{"formula": "Ga₂AlNP₂", "sg": "Imm2, No. 44", "xc": "DFT-LDA", "average electron effective mass [m0]": 0.12}
{"formula": "BeZnS₂", "sg": "I4̄2d, No. 122", "xc": "GGA-PBEsol", "long-wavelength refractive index n_∞ averaged over polarisation directions": 2.405, "optical anisotropy Δn (n_e − n_o)": -0.034}
{"formula": "NbSe", "sg": "P6̄m2, No. 187", "xc": "OFR2", "formation energy from the elements [eV/atom]": -0.66}
{"formula": "Sr₃W₂O₉", "sg": "R3̄m, No. 166", "xc": "GGA-PBEsol", "single-crystal elastic constant C33 [GPa]": 195.0, "single-crystal elastic constant C44 [GPa]": 52.36, "Poisson's ratio (Voigt–Reuss–Hill average)": 0.271, "polycrystalline longitudinal sound velocity [km s⁻¹]": 5.398, "transverse wave speed c_T in a polycrystalline solid [km s⁻¹]": 3.026, "Debye characteristic temperature from elastic data [K]": 429.4}